First-principles data

When hexagonal Ag1 Cu2 In1 Ni2 [P6̄m2, No. 187] is calculated with r2SCAN-L (remark: doubtful: it includes the strain energy of another functional's geometry), the formation energy is 0.17 eV/atom.

When monoclinic Ba2 Ni3 O8 [C2/m, No. 12] is calculated with HSE06, the formation energy is -1.38 eV/atom.

We ran PET-MAD-S 1.6 (machine-learned potential) on hexagonal As2 Sb2 Ti1 Zr3 [P6̄m2, No. 187] (P3m1 configuration, 15% heteroatomic pairs) (remark: doubtful: a label or description may not fit the structure that was computed) and found that its formation energy is -1.06 eV/atom.

We ran r2SCAN on cubic gallium monoselenide (GaSe) [Fm3̄m, No. 225] and found that its formation energy is -0.39 eV/atom. When GaSe (phase not stated) is measured, the formation enthalpy is -146.4 kJ/mol (298 K).

When tetragonal Au1 Pd2 Ta1 [I4/mmm, No. 139] is calculated with PBEsol, the formation energy is -0.38 eV/atom.

When monoclinic As2 N1 Ni2 Sr2 [C2/m, No. 12] is calculated with HSE06 (remark: doubtful: it includes the strain energy of another functional's geometry), the formation energy is -0.61 eV/atom.

When monoclinic Au3 C6 Cs1 K2 [C2/m, No. 12] is calculated with r2SCAN, the formation energy is 0.08 eV/atom.

When Rb3K2CuAsP [R-3m] (R-3m order with 0% unlike pairs) is calculated with HSE06, the formation energy is -0.33 eV/atom.

We ran PBEsol on tetragonal Co4 Mn1 Pb2 Ti1 [P4/nmm, No. 129] and found that its formation energy is 0.10 eV/atom.

When AuCu5Sn6 [P-3m1] is calculated with PET-OMat-S (machine-learned potential), the formation energy is -0.06 eV/atom.

When V9Nb4 [R-3m] is calculated with HSE06 (remark: doubtful: it includes the strain energy of another functional's geometry), the formation energy is -0.02 eV/atom.

When Zn3Hg2STe4 [R3m] is calculated with vdW-DF3-opt2, the formation energy is -0.26 eV/atom.